Formula	Symmetry	Case	Theory	Remark	Result
α-AlF3	R-3c	Zn on Al's site, in the growth that favours it most, with chemical potentials relative to the elements of -5.62 eV for Zn and -12.23 eV for Al	r2SCAN with HSE06 band edges + a polaron self-interaction correction	not checked against measurements	energy of formation for net charge 0 with the electron chemical potential at the VBM 0.42 eV
cubic elemental silicon (Si)	Fd-3m, no. 227	in tension along [100], other stresses relaxed	GGA-PBEsol	-	tensile Cauchy stress σ at a strain of 15% 19.4 GPa; tensile Cauchy stress σ at a strain of 17.5% 22.0 GPa; tensile Cauchy stress σ at a strain of 20% 24.2 GPa; tensile Cauchy stress σ at a strain of 22.5% 25.4 GPa; tensile Cauchy stress σ at a strain of 25% 25.7 GPa; tensile Cauchy stress σ at a strain of 26.2% 25.3 GPa